First-principles data

At the GGA-PBEsol level, Pt5Ga (Cmmm) shows a frequency of the lowest Γ-point optical mode (negative values denote imaginary frequencies) of 88.05 cm-1.

At the PET-OMat-S (machine-learned potential) level, wurtzite MgSe (+0.75% biaxial strain parallel to (11-20)) shows an atomic volume of 27.2 Å³ per atom.

According to GGA-PBEsol, YAg5 (F-43m) (remark: without LO-TO splitting) has a highest-frequency Γ mode without LO–TO splitting of 267 cm-1.

According to r²SCAN, CaZn2Ge2 (C2/m) has a Ca-site bond length averaged over the 16 nearest neighbours of 3.326 angstrom.